First-principles data

a freestanding (010)-oriented Hf0.5Zr0.5O2 thin film 3 cation layers thick, cut from the ferroelectric orthorhombic Pca2_1 phase (polar axis: c, ordering: alternate Hf and Zr planes, adsorbates: none) was studied in r2SCAN+rVV10 (remark: this method missed its lab check; it may have no barrier to the lower form; only metastable), where its relaxation of the metal-layer spacing d_1,2 compared with the bulk crystal (first layer on the side with the higher vacuum energy level) equals 0.6 % and its relaxation of the metal-layer spacing d_2,3 compared with the bulk crystal (first layer on the side with the higher vacuum energy level) equals -3.2 %. Within r2SCAN+rVV10, a free-standing (001) film of 5 cation layers cut from polar orthorhombic (Pca21) ZrO2 (polar axis c, bare, faces named by its polarization as cut) (remark: this method missed its lab check; the film left that phase as it relaxed, and what it became depends on the search) is found to have an interlayer relaxation between cation layers 1 and 2 relative to the bulk (numbered from the positive polar surface) of 4.9 %, an interlayer relaxation between cation layers 2 and 3 relative to the bulk (numbered from the positive polar surface) of 4.7 %, an interlayer relaxation between cation layers 3 and 4 relative to the bulk (numbered from the positive polar surface) of 4.7 % and an interlayer relaxation between cation layers 4 and 5 relative to the bulk (numbered from the positive polar surface) of 0.9 %.